Simulation summary

| crystal | case | functional | remark | zero-point contribution to the reaction energy, referenced to the separated reactants and taken to the product [eV] |
|---|---|---|---|---|
| Si(111), with one H on each top Si atom | etch step (*Si)2SiCl2 + Cl2(g) → (*Si)SiCl3 + *SiCl (Cl2 breaking the Si-Si back bond; once the site has reacted with 1 HCl), 1.15 nm² cell | r2SCAN+rVV10 | a ligand bridges two atoms, which the equation doesn't show; other bonds change too | 0.02 |